{"formula": "bare Ge(100), with buckled dimers (p(2×2))", "case": "one impact of a neutral 25 eV Ar atom, incident along the normal, aimed at a point 0.1 Å from the middle of the widest gap between the top atoms, on a line that passes 1.88 Å from Ge 1.6 Å below the top and 0.26 Å from Ge 3.0 Å below the top, slab at 0 K, at the moment of the greatest force on the projectile", "xc": "r2SCAN+rVV10 on r2SCAN geometries", "remark": "not checked against measurements; one trajectory, not a mean", "potential energy (relative to the slab at rest and the projectile far away) [eV]": 16.93}
{"formula": "initially bare TiN(100), after adding 8.4 Cl per nm²", "case": "one impact of a neutral 25 eV Ar atom, 0° incidence, targeted 0.1 Å from the highest atom, which is Cl, passing 0.10 Å from Cl 2.2 Å over the top and 0.10 Å from Ti level with the top, 0 K slab, when the force on the projectile peaks", "xc": "r2SCAN+rVV10 on r2SCAN geometries", "remark": "not checked against measurements; one trajectory, not a mean", "potential energy (relative to the slab at rest and the projectile far away) [eV]": 13.48}